First-principles data

tribarium tungstate (Ba3WO6) (R-3) | DFT (r2SCAN) | average phonon frequency of the Ba atoms 105 cm^-1 | average phonon frequency of the W atoms 179 cm^-1 | average phonon frequency of the O atoms 380 cm^-1
La2InGe2 (P4/mbm) | DFT (r2SCAN) | average phonon frequency of the La atoms 100 cm^-1 | average phonon frequency of the In atoms 77 cm^-1 | average phonon frequency of the Ge atoms 132 cm^-1
perovskite potassium trifluorozincate | DFT (r2SCAN) | average phonon frequency of the K atoms 128 cm^-1 | average phonon frequency of the Zn atoms 201 cm^-1 | average phonon frequency of the F atoms 248 cm^-1
CuMoO3F2 (P21/m) | DFT (r2SCAN) | average phonon frequency of the Cu atoms 206 cm^-1 | average phonon frequency of the Mo atoms 294 cm^-1 | average phonon frequency of the O atoms 458 cm^-1 | average phonon frequency of the F atoms 297 cm^-1
Ca2Pd2In (C2/c) | DFT (r2SCAN) | average phonon frequency of the Ca atoms 151 cm^-1 | average phonon frequency of the Pd atoms 106 cm^-1 | average phonon frequency of the In atoms 115 cm^-1
huangite (CaAl6(SO4)4(OH)12) | r²SCAN+rVV10 | average phonon frequency of the Ca atoms 146 cm^-1 | average phonon frequency of the Al atoms 426 cm^-1 | average phonon frequency of the H atoms 1710 cm^-1 | average phonon frequency of the S atoms 703 cm^-1 | average phonon frequency of the O atoms 527 cm^-1
orthorhombic La2TiO5 | DFT (r2SCAN) | average phonon frequency of the La atoms 137 cm^-1 | average phonon frequency of the Ti atoms 344 cm^-1 | average phonon frequency of the O atoms 385 cm^-1
Cu3Cr8SnS16 (R3m) | DFT (r2SCAN) | average phonon frequency of the Cu atoms 133 cm^-1 | average phonon frequency of the Cr atoms 229 cm^-1 | average phonon frequency of the Sn atoms 147 cm^-1 | average phonon frequency of the S atoms 272 cm^-1
infinite-layer SrCuO2 (P4/mmm) | DFT (r2SCAN) | mean phonon frequency 264 cm^-1 | Debye temperature θD from the average phonon frequency 507 K | largest phonon band gap 0 cm^-1 | ZPVE 49.2 meV per atom | isochoric specific heat capacity (298 K) 0.468 kJ/(kg K)
MgMoTeO6 (P21212) | r²SCAN+rVV10 | average phonon frequency of the Mg atoms 294 cm^-1 | average phonon frequency of the Mo atoms 285 cm^-1 | average phonon frequency of the Te atoms 184 cm^-1 | average phonon frequency of the O atoms 440 cm^-1
CuSc5S8 (F-43m) | DFT (r2SCAN) | average phonon frequency of the Cu atoms 103 cm^-1 | average phonon frequency of the Sc atoms 214 cm^-1 | average phonon frequency of the S atoms 240 cm^-1
UFe2Ge2 (I4/mmm) | DFT (r2SCAN) | average phonon frequency of the U atoms 86 cm^-1 | average phonon frequency of the Fe atoms 171 cm^-1 | average phonon frequency of the Ge atoms 184 cm^-1